First-principles data

monoclinic Ag₂Au₆InSb (space group C2) by optB86b-vdW (remark: doubtful: it includes the strain energy of another functional's geometry) -> energy of mixing from AgAu3Sb and AgAu3In in the C2/c structure -6.053 meV/atom